Simulation summary

* Ba2Ag4SnSb3 (P-4m2), 119Sn Mössbauer spectroscopy: r2SCAN+rVV10 isomer shift against CaSnO3 or SnO2 (Sn) 2.51 mm/s, quadrupole splitting (Sn) 2.23 mm/s, field gradient Vzz (Sn) -26.9 ×10²¹ V/m², field gradient's asymmetry (Sn) 0.00
* Bi4SnS7 (Cm), 119Sn Mössbauer spectroscopy: r2SCAN+rVV10 isomer shift against CaSnO3 or SnO2 (Sn) 3.68 mm/s, quadrupole splitting (Sn) 0.20 mm/s, field gradient Vzz (Sn) -2.45 ×10²¹ V/m², field gradient's asymmetry (Sn) 0.11
* BaCu2Sn2 (I4/mmm), 119Sn Mössbauer spectroscopy: DFT (r2SCAN) isomer shift against CaSnO3 or SnO2 (Sn) 1.97 mm/s, quadrupole splitting (Sn) -1.11 mm/s, field gradient Vzz (Sn) 13.4 ×10²¹ V/m², field gradient's asymmetry (Sn) 0.00
* Cr5Rh6Sn (Immm), 119Sn Mössbauer spectroscopy: DFT (r2SCAN) isomer shift against CaSnO3 or SnO2 (Sn) 1.46 mm/s, quadrupole splitting (Sn) -0.23 mm/s, field gradient Vzz (Sn) 2.57 ×10²¹ V/m², field gradient's asymmetry (Sn) 0.60
* Sr4SnN4 (P-1), 119Sn Mössbauer spectroscopy: DFT (r2SCAN) isomer shift against CaSnO3 or SnO2 (Sn) 1.00 mm/s, quadrupole splitting (Sn) 0.39 mm/s, field gradient Vzz (Sn) -4.57 ×10²¹ V/m², field gradient's asymmetry (Sn) 0.46
* Lu3Rh9Sn3Si2 (P-62m), 119Sn Mössbauer spectroscopy: DFT (r2SCAN) isomer shift against CaSnO3 or SnO2 (Sn) 1.42 mm/s, quadrupole splitting (Sn) -0.31 mm/s, field gradient Vzz (Sn) 3.26 ×10²¹ V/m², field gradient's asymmetry (Sn) 0.93
* Mn3Pd12Sn (P4/mmm), 119Sn Mössbauer spectroscopy: DFT (r2SCAN) isomer shift against CaSnO3 or SnO2 (Sn) 1.63 mm/s, quadrupole splitting (Sn) 0.04 mm/s, field gradient Vzz (Sn) -0.44 ×10²¹ V/m², field gradient's asymmetry (Sn) 0.00
* Al2SnOBr6 (P21/c), 119Sn Mössbauer spectrum: r2SCAN+rVV10 isomer shift against CaSnO3 or SnO2 (Sn) 3.95 mm/s, quadrupole splitting (Sn) 0.88 mm/s, field gradient Vzz (Sn) -10.1 ×10²¹ V/m², field gradient's asymmetry (Sn) 0.55
* K2Sn(NH2)6 (R-3), 119Sn Mössbauer spectroscopy: DFT (r2SCAN) isomer shift against CaSnO3 or SnO2 (Sn) 0.46 mm/s, quadrupole splitting (Sn) -0.12 mm/s, field gradient Vzz (Sn) 1.47 ×10²¹ V/m², field gradient's asymmetry (Sn) 0.00
* LaIr3Sn2 (P6/mmm), 119Sn Mössbauer spectrum: DFT (r2SCAN) isomer shift against CaSnO3 or SnO2 (Sn) 1.39 mm/s, quadrupole splitting (Sn) 1.08 mm/s, field gradient Vzz (Sn) -13.0 ×10²¹ V/m², field gradient's asymmetry (Sn) 0.00
* Mn2Rh3Sn (Cmmm), 119Sn Mössbauer spectroscopy: DFT (r2SCAN) isomer shift against CaSnO3 or SnO2 (Sn) 1.29 mm/s, quadrupole splitting (Sn) 0.24 mm/s, field gradient Vzz (Sn) 2.55 ×10²¹ V/m², field gradient's asymmetry (Sn) 0.98
* SnAs2Te4 (Cmcm), 119Sn Mössbauer spectrum: r2SCAN+rVV10 isomer shift against CaSnO3 or SnO2 (Sn) 3.27 mm/s, quadrupole splitting (Sn) -1.78 mm/s, field gradient Vzz (Sn) 21.1 ×10²¹ V/m², field gradient's asymmetry (Sn) 0.30